Computed values

zinc blende Ge0.5Si0.5, In-for-Ge substitution (InGe), modeled as ordered, charge state q = -1; GGA-PBEsol; radial distance R of the 4 nearest Si atoms from In: 2.50 Å; stretching force constant between indium and each of its 4 nearest silicon atoms: 7.4 eV/Å²